Computed values

At the r2SCAN level, intermetallic FePt6In [P4/mmm, #123] shows a bulk modulus of 232 GPa.

According to r2SCAN, intermetallic V4Rh5In [P4/mmm, #123] has a bulk modulus of 214 GPa.

According to r2SCAN, intermetallic Dy2NiSn6 [Cmmm, #65] has a bulk modulus of 70 GPa.

According to r2SCAN, HfPd6Ag [P4/mmm] has a bulk modulus of 170 GPa.

According to r2SCAN, AgSnNb2S4 [P-3m1] has a bulk modulus of 84 GPa.

At the r²SCAN+rVV10 level, Sr4GaBi4 [P42/nmc] shows a bulk modulus of 34 GPa.

At the r2SCAN level, V4Ru5Ge [P4/mmm] shows a bulk modulus of 246 GPa.

At the r2SCAN level, calcium palladium indium oxide (Ca2PdInO6) [P21/c, #14] shows a bulk modulus of 154 GPa.